First-principles data

formula & system & functional & smallest adsorbate–inhibitor H–H separation [Å] & vertical position of the precursor's Ru atom relative to the topmost non-hydrogen atom of the unperturbed layer, positive above [Å] & net Bader charge of the adsorbed molecule [e] \\
\hline
bare ruthenium(0001) & bis(ethylcyclopentadienyl)ruthenium adsorbed on a full inhibitor layer of butanoic acid (bound by nPrCOOH → C4H7O2* + ½ H2; 6.3 per nm²), simulation cell cross-section 1.57 nm² & r²SCAN+rVV10 & 2.20 & 4.3 & 0.00 \\